Formula; Symmetry; Case; Theory; Remark; Result
cubic Ba₂CoO₆U; Fm3̄m, cubic; U-site W, site fraction 1/4; HSEsol; -; "total spin moment per cell 12 μB; largest on-site spin moment 2.640 μB"
cubic BNbO₄; F4̄3m, cubic; O-site N, site fraction 1/16; r²SCAN; -; "total spin moment per cell 1 μB; largest on-site spin moment 0.506 μB"
cubic F₆MgTl₂Zn; Fm3̄m, cubic; Zn-site Au, site fraction 1/4; B3PW91; -; total spin moment per cell 1 μB
triclinic Cu₃Nb₂O₈; P1̄, triclinic; Nb-site Ti, site fraction 1/4; SOGGA11; "not the ground state; doubtful: the moment doesn't fit the electron count, so bands are partly filled on this k-mesh"; "total spin moment per cell 2.645 μB; largest on-site spin moment 0.526 μB"